Calculated properties

Y3MnAl3Ga2 in #189
functional: optPBE-vdW
average DOS within approximately ±0.2 eV of the Fermi level: 0.531 states/eV per atom
spin polarization P close to the Fermi level: -48.56 %
maximum atom-resolved spin moment: 2.655 μ_B

Mg2NiCu3 in #166
functional: TASK
average DOS within approximately ±0.2 eV of the Fermi level: 0.321 states/eV per atom

MgLaNi2Ga2 in #164, +1.6% biaxial strain in the (0001) plane
functional: r²SCAN
average DOS within approximately ±0.2 eV of the Fermi level: 0.570 states/eV per atom
strain energy E_s: 5.386 meV/atom
half-trace of the in-plane stress tensor (compression negative): 3.155 GPa

IrCu4Ag4 in #139
functional: r2SCAN+rVV10
average DOS within approximately ±0.2 eV of the Fermi level: 0.372 states/eV per atom

Ca2TiBiSe6 in R-3
functional: r²SCAN
remark: doubtful: the average over energy may be far from the value at the Fermi level itself, and can even change the other way
average DOS within approximately ±0.2 eV of the Fermi level: 0.603 states/eV per atom

Ti3VRu4 in P4/mmm
functional: EV93
average DOS within approximately ±0.2 eV of the Fermi level: 0.538 states/eV per atom

InBi in P4/nmm, +2.4% biaxial strain in the (110) plane
functional: WC
remark: doubtful: the k-mesh, or the interpolation on it, may be too coarse
average DOS within approximately ±0.2 eV of the Fermi level: 0.263 states/eV per atom
mean carrier speed at the Fermi energy: 5.523 10⁵ m/s

Sr2MgAl3 in #8
functional: optB88-vdW
average DOS within approximately ±0.2 eV of the Fermi level: 0.486 states/eV per atom

NbNiMo4 in #65, on the lattice of NbWMo4
functional: GGA-PBEsol
average DOS within approximately ±0.2 eV of the Fermi level: 1.246 states/eV per atom
G_Hill: 62.06 GPa
Hill-averaged Young's modulus: 168.1 GPa
isotropic Poisson ratio (VRH): 0.355
speed of sound (longitudinal, polycrystalline): 5.401 km s⁻¹
polycrystalline shear wave velocity: 2.564 km s⁻¹

TaWN2 in #187, -2.4% biaxial strain in the (0001) plane
functional: DFT-LDA
average DOS within approximately ±0.2 eV of the Fermi level: 0.363 states/eV per atom
mean carrier speed at the Fermi energy: 6.268 10⁵ m/s
strain energy E_s: 31.73 meV/atom
half-trace of the in-plane stress tensor (compression negative): -21.12 GPa

A15 Cr3Pt in #223, at 5 GPa
functional: r2SCAN+rVV10
average DOS within approximately ±0.2 eV of the Fermi level: 1.369 states/eV per atom

L12 TiPt3 in Pm-3m, -2% uniaxial strain along [110]
functional: r²SCAN
remark: doubtful
average DOS within approximately ±0.2 eV of the Fermi level: 0.388 states/eV per atom
mean carrier speed at the Fermi energy: 2.722 10⁵ m/s

WIrNi4 in #216
functional: r²SCAN
average DOS within approximately ±0.2 eV of the Fermi level: 1.028 states/eV per atom

Nb6FeSb2 in #189
functional: r2SCAN-L
average DOS within approximately ±0.2 eV of the Fermi level: 0.725 states/eV per atom

Ir2HgGa in Fm-3m
functional: TM
average DOS within approximately ±0.2 eV of the Fermi level: 0.327 states/eV per atom
mean carrier speed at the Fermi energy: 7.118 10⁵ m/s

Co2Pd2Mn in #107
functional: GGA-PBEsol
average DOS within approximately ±0.2 eV of the Fermi level: 0.995 states/eV per atom
spin polarization P close to the Fermi level: -10.22 %
maximum atom-resolved spin moment: 3.366 μ_B

Ti3HfCN3 in #123
functional: r2SCAN+SOC
average DOS within approximately ±0.2 eV of the Fermi level: 0.378 states/eV per atom

Pd5SnTe2 in I4/mmm, +1% biaxial strain in the (001) plane
functional: DFT-LDA
average DOS within approximately ±0.2 eV of the Fermi level: 0.428 states/eV per atom

RhSn2 in #140, +2% biaxial strain in the (001) plane
functional: AM05
average DOS within approximately ±0.2 eV of the Fermi level: 0.386 states/eV per atom

LaC2 in #225, on the lattice of LaN2
functional: rSCAN
average DOS within approximately ±0.2 eV of the Fermi level: 0.836 states/eV per atom
mean carrier speed at the Fermi energy: 5.418 10⁵ m/s

HfNiC2 in #129
functional: WC
average DOS within approximately ±0.2 eV of the Fermi level: 0.275 states/eV per atom

CdSiN2 in #187
functional: r2SCAN+D3(BJ)
average DOS within approximately ±0.2 eV of the Fermi level: 0.483 states/eV per atom
mean carrier speed at the Fermi energy: 3.950 10⁵ m/s

WMn2AlB4 in #47, on the lattice of CrMn2AlB4
functional: rSCAN
average DOS within approximately ±0.2 eV of the Fermi level: 0.296 states/eV per atom
spin polarization P close to the Fermi level: 7.50 %
maximum atom-resolved spin moment: 1.605 μ_B

AuPbSb in F-43m
functional: optB88-vdW
average DOS within approximately ±0.2 eV of the Fermi level: 0.321 states/eV per atom
mean carrier speed at the Fermi energy: 6.896 10⁵ m/s
G_Hill: 10.95 GPa
Hill-averaged Young's modulus: 31.00 GPa
c11: 91.81 GPa
c12: 45.12 GPa

LuCu5 in #191, on the lattice of LuNi5
functional: GGA-PBEsol
average DOS within approximately ±0.2 eV of the Fermi level: 0.501 states/eV per atom

HfPt3 in #221, on the lattice of CrPt3
functional: MN15-L
average DOS within approximately ±0.2 eV of the Fermi level: 0.066 states/eV per atom

LaPtAlO6 in #149, -3% biaxial strain in the (10-10) plane
functional: GGA-PBEsol
average DOS within approximately ±0.2 eV of the Fermi level: 0.845 states/eV per atom
strain energy E_s: 15.19 meV/atom
half-trace of the in-plane stress tensor (compression negative): -6.170 GPa

CaPd2GeSi in P4/nmm
functional: GGA-PBEsol
average DOS within approximately ±0.2 eV of the Fermi level: 0.473 states/eV per atom

MnOBr in #59
functional: HSE
average DOS within approximately ±0.2 eV of the Fermi level: 0.159 states/eV per atom
spin polarization P close to the Fermi level: 100 %
maximum atom-resolved spin moment: 3.627 μ_B

Ca4Ni4Cd in #12
functional: HISS
average DOS within approximately ±0.2 eV of the Fermi level: 0.344 states/eV per atom

Sc5BiSe4 in #71, +1% biaxial strain in the (001) plane
functional: GGA-PBEsol
average DOS within approximately ±0.2 eV of the Fermi level: 0.549 states/eV per atom
strain energy E_s: 1.924 meV/atom
half-trace of the in-plane stress tensor (compression negative): 1.416 GPa

1T-NbS2 in P-3m1, -1% uniaxial strain along [0001]
functional: mBEEF
average DOS within approximately ±0.2 eV of the Fermi level: 0.605 states/eV per atom
mean carrier speed at the Fermi energy: 4.482 10⁵ m/s